Simulation summary

- gas-phase ligand exchange Cu(P(CH3)3)(acac) + Al(CH3)3 → Cu(P(CH3)3)(CH3) + Al(acac)(CH3)2, acac: acetylacetonate: transition-state theory with Eckart tunneling on ωB97M-V//ωB97X-D3(BJ) (remark: not checked against measurements; a far lower saddle may exist; overstated, as the saddle lies below the reactants) base-10 logarithm of the high-pressure-limit probability of reaction per collision at 100 °C -2.6, base-10 logarithm of the high-pressure-limit probability of reaction per collision at 200 °C -3.5, base-10 logarithm of the high-pressure-limit probability of reaction per collision at 300 °C -4.2, base-10 logarithm of the high-pressure-limit probability of reaction per collision at 400 °C -4.6
- gas-phase reaction WCl$_2$I$_3$ + HI → WClI$_4$ + HCl: transition-state theory with Eckart tunneling on ωB97M-V//ωB97X-D3(BJ) (remark: this method missed its lab check on rates; strong spin-orbit coupling is left out) base-10 logarithm of the high-pressure-limit probability of reaction per collision at 100 °C -9.5, base-10 logarithm of the high-pressure-limit probability of reaction per collision at 200 °C -8.5, base-10 logarithm of the high-pressure-limit probability of reaction per collision at 300 °C -7.8, base-10 logarithm of the high-pressure-limit probability of reaction per collision at 400 °C -7.2
- ligand redistribution SiH$_2$(CH$_3$)$_2$(g) + BH$_3$(g) → SiH$_3$CH$_3$(g) + BH$_2$CH$_3$(g): transition-state theory with Eckart tunneling on ωB97M-V//ωB97X-D3(BJ) (remark: not checked against measurements) base-10 logarithm of the high-pressure-limit probability of reaction per collision at 100 °C -11.7, base-10 logarithm of the high-pressure-limit probability of reaction per collision at 200 °C -10.2, base-10 logarithm of the high-pressure-limit probability of reaction per collision at 300 °C -9.2, base-10 logarithm of the high-pressure-limit probability of reaction per collision at 400 °C -8.5
- gas-phase protolysis Rh(C2H4)2(acac) + N2H4 → Rh(NH2NH)(C2H4)2 + Hacac, Hacac: acetylacetone (enol), acac: acetylacetonate: transition-state theory with Eckart tunneling on ωB97M-V//ωB97X-D3(BJ) (remark: this method missed its lab check on rates; a lower saddle may exist; another path may be far faster) base-10 logarithm of the high-pressure-limit probability of reaction per collision at 100 °C -17.8, base-10 logarithm of the high-pressure-limit probability of reaction per collision at 200 °C -15.1, base-10 logarithm of the high-pressure-limit probability of reaction per collision at 300 °C -13.3, base-10 logarithm of the high-pressure-limit probability of reaction per collision at 400 °C -12.1
- gas-phase reaction VOCl$_3$ + H$_2$O$_2$ → VO(OOH)Cl$_2$ + HCl: transition-state theory with Eckart tunneling on ωB97M-V//ωB97X-D3(BJ) (remark: this method missed its lab check on rates) base-10 logarithm of the high-pressure-limit probability of reaction per collision at 100 °C -11.9, base-10 logarithm of the high-pressure-limit probability of reaction per collision at 200 °C -10.5, base-10 logarithm of the high-pressure-limit probability of reaction per collision at 300 °C -9.5, base-10 logarithm of the high-pressure-limit probability of reaction per collision at 400 °C -8.8
- the gas-phase ligand exchange Ru(C2H5)Cp(CO)2 + SiH(CH3)3 → RuHCp(CO)2 + Si(CH2CH3)(CH3)3: transition-state theory with Eckart tunneling on ωB97M-V//ωB97X-D3(BJ) (remark: not checked against measurements; part of the path wasn't followed, so the barrier may be higher) base-10 logarithm of the high-pressure-limit probability of reaction per collision at 100 °C -32.8, base-10 logarithm of the high-pressure-limit probability of reaction per collision at 200 °C -27.3, base-10 logarithm of the high-pressure-limit probability of reaction per collision at 300 °C -23.6, base-10 logarithm of the high-pressure-limit probability of reaction per collision at 400 °C -21.0
- ligand redistribution MoH(O)$_2$I(g) + SiH$_4$(g) → MoH$_2$(O)$_2$(g) + SiH$_3$I(g): transition-state theory with Eckart tunneling on ωB97M-V//ωB97X-D3(BJ) (remark: not checked against measurements) base-10 logarithm of the high-pressure-limit probability of reaction per collision at 100 °C -16.0, base-10 logarithm of the high-pressure-limit probability of reaction per collision at 200 °C -13.5, base-10 logarithm of the high-pressure-limit probability of reaction per collision at 300 °C -11.9, base-10 logarithm of the high-pressure-limit probability of reaction per collision at 400 °C -10.7
- gas-phase reaction BCl(OCH$_3$)$_2$ + CH$_3$OH → B(OCH$_3$)$_3$ + HCl: transition-state theory with Eckart tunneling on ωB97M-V//ωB97X-D3(BJ) (remark: this method missed its lab check on rates) base-10 logarithm of the high-pressure-limit probability of reaction per collision at 100 °C -9.0, base-10 logarithm of the high-pressure-limit probability of reaction per collision at 200 °C -8.4, base-10 logarithm of the high-pressure-limit probability of reaction per collision at 300 °C -7.9, base-10 logarithm of the high-pressure-limit probability of reaction per collision at 400 °C -7.5
- the gas-phase silylation WH2Cp2 + SiHCl3 → WH(SiCl3)Cp2 + H2: transition-state theory with Eckart tunneling on ωB97M-V//ωB97X-D3(BJ) (remark: not checked against measurements) base-10 logarithm of the high-pressure-limit probability of reaction per collision at 100 °C -27.1, base-10 logarithm of the high-pressure-limit probability of reaction per collision at 200 °C -22.4, base-10 logarithm of the high-pressure-limit probability of reaction per collision at 300 °C -19.3, base-10 logarithm of the high-pressure-limit probability of reaction per collision at 400 °C -17.1
- gas-phase ligand exchange NbH3Cp2 + AlCl3 → NbH2Cp2Cl + AlHCl2: transition-state theory with Eckart tunneling on ωB97M-V//ωB97X-D3(BJ) (remark: not checked against measurements; overstated, as the saddle lies below the reactants; the pair may be trapped as a complex) base-10 logarithm of the high-pressure-limit probability of reaction per collision at 100 °C -8.7, base-10 logarithm of the high-pressure-limit probability of reaction per collision at 200 °C -6.8, base-10 logarithm of the high-pressure-limit probability of reaction per collision at 300 °C -5.9, base-10 logarithm of the high-pressure-limit probability of reaction per collision at 400 °C -5.7
- Ir(Me-amd)(CO)$_2$(g) + Cl(g) → Ir(CH$_3$NC(CH$_3$)NCH$_2$)(CO)$_2$(g) + HCl(g), Me-amd: N,N'-dimethylacetamidinate: transition-state theory with Eckart tunneling on ωB97M-V//ωB97X-D3(BJ) (remark: not checked against measurements; in ωB97M-V at 300 °C it's limited by collisions, so only an upper bound; overstated, as the saddle lies below the reactants; the pair may be trapped as a complex) base-10 logarithm of the high-pressure-limit probability of reaction per collision at 100 °C 0.0, base-10 logarithm of the high-pressure-limit probability of reaction per collision at 200 °C 0.0, base-10 logarithm of the high-pressure-limit probability of reaction per collision at 300 °C -0.2, base-10 logarithm of the high-pressure-limit probability of reaction per collision at 400 °C -0.4
- the gas-phase reaction MoCp2 + Si(OH)2(OSiH3)2 → MoH(OSi(OH)(OSiH3)2)Cp2, second reactant: a molecular model of a geminal silanol; surface modeled: silica: transition-state theory with Eckart tunneling on ωB97M-V//ωB97X-D3(BJ) (remark: not checked against measurements; needs a change of spin, so may be far slower; another path, which needs no crossing of spins, may set the rate) log₁₀ reaction probability per collision (100 °C, singlet surface, high-pressure limit) -11.8, log₁₀ reaction probability per collision (200 °C, singlet surface, high-pressure limit) -11.1, log₁₀ reaction probability per collision (300 °C, singlet surface, high-pressure limit) -10.6, log₁₀ reaction probability per collision (400 °C, singlet surface, high-pressure limit) -10.2
- gas-phase protolysis Mo((CH3)3CN)2(N(CH3)2)2 + N2H4 → Mo((CH3)3CN)2(N(CH3)2)(NH2NH) + HN(CH3)2: transition-state theory with Eckart tunneling on ωB97M-V//ωB97X-D3(BJ) (remark: this method missed its lab check on rates) base-10 logarithm of the high-pressure-limit probability of reaction per collision at 100 °C -12.4, base-10 logarithm of the high-pressure-limit probability of reaction per collision at 200 °C -11.3, base-10 logarithm of the high-pressure-limit probability of reaction per collision at 300 °C -10.5, base-10 logarithm of the high-pressure-limit probability of reaction per collision at 400 °C -9.8
- gas-phase abstraction Rh(MeCp)(chd) + NH2 → Rh(cyclo[CH2CHCHCHCHCH])(MeCp) + NH3, chd: 1,3-cyclohexadiene: transition-state theory with Eckart tunneling on ωB97M-V//ωB97X-D3(BJ) (remark: not checked against measurements; overstated, as the saddle lies below the reactants) base-10 logarithm of the high-pressure-limit probability of reaction per collision at 100 °C -4.6, base-10 logarithm of the high-pressure-limit probability of reaction per collision at 200 °C -4.5, base-10 logarithm of the high-pressure-limit probability of reaction per collision at 300 °C -4.5, base-10 logarithm of the high-pressure-limit probability of reaction per collision at 400 °C -4.4
- gas-phase reaction In(CH$_3$O)$_2$(CH$_3$) + CH$_3$OH → In(CH$_3$O)$_3$ + CH$_4$: transition-state theory with Eckart tunneling on ωB97M-V//ωB97X-D3(BJ) (remark: this method missed its lab check on rates) base-10 logarithm of the high-pressure-limit probability of reaction per collision at 100 °C -15.1, base-10 logarithm of the high-pressure-limit probability of reaction per collision at 200 °C -13.1, base-10 logarithm of the high-pressure-limit probability of reaction per collision at 300 °C -11.8, base-10 logarithm of the high-pressure-limit probability of reaction per collision at 400 °C -10.8
- gas-phase abstraction Ir(EtCp)(CO)2 + O → Ir(cyclo[C(CH2CH2)CHCHCHCH])(CO)2 + OH: transition-state theory with Eckart tunneling on ωB97M-V//ωB97X-D3(BJ) (remark: not checked against measurements) base-10 logarithm of the high-pressure-limit probability of reaction per collision at 100 °C -1.7, base-10 logarithm of the high-pressure-limit probability of reaction per collision at 200 °C -2.1, base-10 logarithm of the high-pressure-limit probability of reaction per collision at 300 °C -2.3, base-10 logarithm of the high-pressure-limit probability of reaction per collision at 400 °C -2.4
- formation of Ir(CO)$_3$ and SiCl$_4$ from IrCl(CO)$_3$ and SiCl$_3$ via gas-phase abstraction: transition-state theory with Eckart tunneling on ωB97M-V//ωB97X-D3(BJ) (remark: not checked against measurements; overstated, as the saddle lies below the reactants; strong spin-orbit coupling is left out) base-10 logarithm of the high-pressure-limit probability of reaction per collision at 100 °C 0.0, base-10 logarithm of the high-pressure-limit probability of reaction per collision at 200 °C -0.4, base-10 logarithm of the high-pressure-limit probability of reaction per collision at 300 °C -1.3, base-10 logarithm of the high-pressure-limit probability of reaction per collision at 400 °C -2.1
- gas-phase reaction Nb(N(CH$_3$)$_2$)5 + Al(CH$_3$)$_3$ → Nb(N(CH$_3$)$_2$)4(CH$_3$) + Al(N(CH$_3$)$_2$)(CH$_3$)$_2$: transition-state theory with Eckart tunneling on ωB97M-V//ωB97X-D3(BJ) (remark: not checked against measurements; overstated, as the saddle lies below the reactants) base-10 logarithm of the high-pressure-limit probability of reaction per collision at 100 °C -5.2, base-10 logarithm of the high-pressure-limit probability of reaction per collision at 200 °C -5.9, base-10 logarithm of the high-pressure-limit probability of reaction per collision at 300 °C -6.3, base-10 logarithm of the high-pressure-limit probability of reaction per collision at 400 °C -6.6
- insertion reaction TiBr$_4$ + GeH$_2$ → Ti(GeH$_2$Br)Br$_3$ in the gas phase: transition-state theory with Eckart tunneling on ωB97M-V//ωB97X-D3(BJ) (remark: this method missed its lab check on rates; overstated, as the saddle lies below the reactants; may be far slower at low pressure) base-10 logarithm of the high-pressure-limit probability of reaction per collision at 100 °C -0.7, base-10 logarithm of the high-pressure-limit probability of reaction per collision at 200 °C -1.3, base-10 logarithm of the high-pressure-limit probability of reaction per collision at 300 °C -1.7, base-10 logarithm of the high-pressure-limit probability of reaction per collision at 400 °C -2.0
- Mo(C$_6$H$_6$)(CO)$_2$ + SiH$_2$Cl$_2$ → Mo(SiH$_2$Cl)(C$_6$H$_6$)Cl(CO)$_2$ (gas phase, oxidative addition): transition-state theory with Eckart tunneling on ωB97M-V//ωB97X-D3(BJ) (remark: this method missed its lab check on rates; part of the path wasn't followed, so the barrier may be higher; overstated, as the saddle lies below the reactants; may be far slower at low pressure) base-10 logarithm of the high-pressure-limit probability of reaction per collision at 100 °C -0.2, base-10 logarithm of the high-pressure-limit probability of reaction per collision at 200 °C -1.2, base-10 logarithm of the high-pressure-limit probability of reaction per collision at 300 °C -2.1, base-10 logarithm of the high-pressure-limit probability of reaction per collision at 400 °C -2.7
- gas-phase redistribution reaction SiH$_2$(OCH$_3$)$_2$ + SiH$_4$ → 2 SiH$_3$OCH$_3$: transition-state theory with Eckart tunneling on ωB97M-V//ωB97X-D3(BJ) (remark: not checked against measurements; part of the path wasn't followed, so the barrier may be higher) base-10 logarithm of the high-pressure-limit probability of reaction per collision at 100 °C -19.5, base-10 logarithm of the high-pressure-limit probability of reaction per collision at 200 °C -16.3, base-10 logarithm of the high-pressure-limit probability of reaction per collision at 300 °C -14.2, base-10 logarithm of the high-pressure-limit probability of reaction per collision at 400 °C -12.7
- gas-phase protolysis MoH2Cp2 + H2O2 → MoH(OOH)Cp2 + H2: transition-state theory with Eckart tunneling on ωB97M-V//ωB97X-D3(BJ) (remark: this method missed its lab check on rates) base-10 logarithm of the high-pressure-limit probability of reaction per collision at 100 °C -32.2, base-10 logarithm of the high-pressure-limit probability of reaction per collision at 200 °C -26.4, base-10 logarithm of the high-pressure-limit probability of reaction per collision at 300 °C -22.5, base-10 logarithm of the high-pressure-limit probability of reaction per collision at 400 °C -19.8
- gas-phase ligand exchange NbCp(CO)4 + AlH3 → NbH(CO)4 + AlH2Cp: transition-state theory with Eckart tunneling on ωB97M-V//ωB97X-D3(BJ) (remark: not checked against measurements; in ωB97M-V at 300 °C it's limited by the products' separation, so only an upper bound) base-10 logarithm of the high-pressure-limit probability of reaction per collision at 100 °C -30.4, base-10 logarithm of the high-pressure-limit probability of reaction per collision at 200 °C -23.4, base-10 logarithm of the high-pressure-limit probability of reaction per collision at 300 °C -18.9, base-10 logarithm of the high-pressure-limit probability of reaction per collision at 400 °C -15.7
- the gas-phase protolysis Rh(MeCp)(chd) + PH3 → Rh(PH2)(chd) + MeCpH, MeCpH: 1-methylcyclopentadiene, chd: 1,3-cyclohexadiene: transition-state theory with Eckart tunneling on ωB97M-V//ωB97X-D3(BJ) (remark: this method missed its lab check on rates) base-10 logarithm of the high-pressure-limit probability of reaction per collision at 100 °C -23.5, base-10 logarithm of the high-pressure-limit probability of reaction per collision at 200 °C -19.4, base-10 logarithm of the high-pressure-limit probability of reaction per collision at 300 °C -16.8, base-10 logarithm of the high-pressure-limit probability of reaction per collision at 400 °C -14.9